DFT results

Within PET-OMat-S (machine-learned potential), MoV2TaC4 (R3m) is found to have a C44 of 190.1 GPa, a Hill-averaged Poisson ratio of 0.246, a longitudinal sound speed in the polycrystalline material of 7.617 km s⁻¹, a vt (polycrystal) of 4.422 km s⁻¹ and a Debye temperature derived from elastic moduli of 679.1 K.
Within Stillinger-Weber (force field), ordered Hg0.8Zn0.2S0.8Se0.2 (R3m) is found to have a C44 of 23.23 GPa, a Hill-averaged Poisson ratio of 0.335, a longitudinal sound speed in the polycrystalline material of 3.800 km s⁻¹, a vt (polycrystal) of 1.894 km s⁻¹ and a Debye temperature derived from elastic moduli of 217.3 K.
Al4 As4 In1 N1 (R3m) was studied in PET-MAD-S 1.6 (machine-learned potential), where its C44 equals 34.56 GPa, its Hill-averaged Poisson ratio equals 0.271, its Vickers hardness (empirical model) equals 6.172 GPa, its longitudinal sound speed in the polycrystalline material equals 5.568 km s⁻¹, its vt (polycrystal) equals 3.121 km s⁻¹ and its Debye temperature derived from elastic moduli equals 373.5 K.
Bi1 H6 Li1 (P312) was studied in HSE06, where its C44 equals 13.10 GPa, its Hill-averaged Poisson ratio equals 0.224, its longitudinal sound speed in the polycrystalline material equals 2.776 km s⁻¹, its vt (polycrystal) equals 1.655 km s⁻¹ and its Debye temperature derived from elastic moduli equals 247.0 K.
SrTiV2O8 (P-3m1) was studied in PET-MAD-S 1.6 (machine-learned potential), where its C44 equals 28.40 GPa, its Hill-averaged Poisson ratio equals 0.310, its longitudinal sound speed in the polycrystalline material equals 5.934 km s⁻¹, its vt (polycrystal) equals 3.115 km s⁻¹ and its Debye temperature derived from elastic moduli equals 424.3 K.
Within PBEsol, Bi1 Ca2 Mg1 N1 (P4/mmm) is found to have a C44 of 63.90 GPa, a Hill-averaged Poisson ratio of 0.182, a longitudinal sound speed in the polycrystalline material of 5.025 km s⁻¹, a vt (polycrystal) of 3.134 km s⁻¹ and a Debye temperature derived from elastic moduli of 373.8 K.
Within PBEsol, Li3TaSe4 (P-43m) is found to have a C44 of 2.81 GPa, a Hill-averaged Poisson ratio of 0.270, a longitudinal sound speed in the polycrystalline material of 2.198 km s⁻¹, a vt (polycrystal) of 1.234 km s⁻¹ and a Debye temperature derived from elastic moduli of 131.7 K.
Within MACE-MPA-0 (machine-learned potential), Au2 Nb2 Ti1 (I4/mmm) is found to have a C44 of 67.47 GPa and a Hill-averaged Poisson ratio of 0.359.
Within PBEsol, Ga1 Mg1 Nb1 Os1 (F-43m) is found to have a C44 of 116.0 GPa, a Hill-averaged Poisson ratio of 0.341, a longitudinal sound speed in the polycrystalline material of 5.117 km s⁻¹, a vt (polycrystal) of 2.513 km s⁻¹ and a Debye temperature derived from elastic moduli of 339.1 K.
Ta3Sc2Zn (P4/mmm) was studied in PET-OMat-S (machine-learned potential), where its C44 equals 46.90 GPa, its Hill-averaged Poisson ratio equals 0.399, its longitudinal sound speed in the polycrystalline material equals 3.790 km s⁻¹, its vt (polycrystal) equals 1.556 km s⁻¹ and its Debye temperature derived from elastic moduli equals 196.6 K.
ZnLa2SiO6 (R-3) was studied in MACE-MPA-0 (machine-learned potential), where its C44 equals 64.39 GPa, its Hill-averaged Poisson ratio equals 0.314, its longitudinal sound speed in the polycrystalline material equals 6.237 km s⁻¹, its vt (polycrystal) equals 3.247 km s⁻¹ and its Debye temperature derived from elastic moduli equals 477.9 K.
Al1 Ir1 Rh1 Zn1 (F-43m) was studied in PBEsol, where its C44 equals 127.4 GPa, its ħω_p (directional average) equals 6.492 eV, its direction-averaged resistivity scaling figure of merit (ρ0λ) equals 10.90 10⁻¹⁶ Ω m², its Hill-averaged Poisson ratio equals 0.289, its longitudinal sound speed in the polycrystalline material equals 5.547 km s⁻¹ and its vt (polycrystal) equals 3.020 km s⁻¹.